First-principles data

Crystal; Symmetry; System; Functional; Result
TaTiCo4Al2; P4/mmm, tetragonal; 2 + 2 superlattice; PET-OMat-S (machine-learned potential); average volume per atom 12.7 Å3/atom
MgCd2ZnTe4; Cm, monoclinic; -; PBE; average distance between Cd and its 4 nearest neighbours 2.846 angstrom
NiPdAgSn; P4/mmm, tetragonal; 2 + 2 superlattice; PBE; density of states N(E) averaged over approximately E_F ± 0.4 eV 0.482 states/eV per atom
TaNb5C3N3; P31m; 1 + 1 superlattice; SevenNet-0 (machine-learned potential); "shear modulus (VRH average) 97.39 GPa; Young's modulus (Voigt–Reuss–Hill average) 262.4 GPa; Γ-point frequency of the computational cell's topmost phonon branch 640.0 cm-1; isotropic Poisson ratio (VRH) 0.347; aggregate compressional wave velocity V_P 6.836 km/s; aggregate shear-wave velocity V_S 3.305 km/s"